Formula	Symmetry	System	Method	Remark	Lowest Γ-point phonon frequency excluding acoustic modes (imaginary reported as negative) [cm-1]
ZnN6	P21/c	+2% biaxial strain in the (001) plane	r2SCAN+D3(BJ)	-	28.95
Y2Rh	R-3m	on the lattice of La2Rh	HSE06	doubtful: it relaxed to a cell whose proportions differ from the given one's by over 8%	109.0